Simulation summary

Crystal	Space group	System	Functional	Remark	Result
Al–F scission in adsorbed Al(CH₃CH(CH₂)CH₃)2F yielding surface-bound Al(CH₃CH(CH₂)CH₃)2 and F fragments on Al/Rh-terminated RhAl(110)	-	-	harmonic transition-state theory on optB88-vdW//rev-vdW-DF2	the same calculation in rev-vdW-DF2 missed its lab check on barriers	log10 of the forward rate constant in s⁻¹ (200 °C) 4.1; log10 of the forward rate constant in s⁻¹ (300 °C) 5.7; log10 of the forward rate constant in s⁻¹ (400 °C) 6.9; log10 of the backward rate constant in s⁻¹ (300 °C, per site at unit coverages) 9.6; log10 of the reaction probability per collision from the gas (300 °C) 0.0
oxygen vacancy in 1:4:1 amorphous In-Ga-Zn oxide (In:Ga:Zn cation ratio)	-	independent structural model 8 with 174 atoms	HSE06	a learned potential made the glass; not checked against measurements	long-range migration barrier from the deepest site (charge +2) 1.32 eV
the reaction NO* → N* + O* on Rh(211)	-	-	RPBE//rev-vdW-DF2	-	activation barrier from the adsorbed reactant 1.02 eV
gas-phase reaction CH3CH(CH3)OH → CH3CHOH + CH3	-	-	PBE0-D3(BJ)	not checked against measurements	reaction enthalpy at 298 K 347.3 kJ/mol; reaction entropy at 298 K and 1 bar 173 J/(mol K)
NiAl	Pm-3m	B trapped at a vacancy of Al, B next to 8 Ni and 6 Al, including the vacancy's formation, B taken from α-rhombohedral B, removed Al referred to the pure element	RPBE on rescaled r²SCAN geometries	not checked against measurements	solution energy (without zero-point energy) 2.21 eV
atomic chlorine on the bare Ir(111) surface	-	θ = 0.98 nm⁻²	r²SCAN+rVV10	this method missed its lab check	adsorption energy (negative if bound) -3.26 eV; adsorption energy (against half a free Cl2 molecule) -1.95 eV
clean monoclinic HfO₂(1̄11) surface after O-to-S exchange at 0.8 sites per nm²	-	cell area 1.31 nm²	RPBE//r²SCAN+rVV10	-	shift of the vacuum level from the unmodified surface (against the potential deep in the slab) 0.25 eV
amorphous In-Ga-Zn-O (In:Ga:Zn = 1:3:2)	-	O atom (bonded to 2 Ga and 1 Zn at 1.82 to 1.96 Å), quenched, defect-free, sample ID 7	LAK on r²SCAN geometries	such values missed their lab check; a learned potential made the glass	quadrupole coupling C_Q of ¹⁷O 5.46 MHz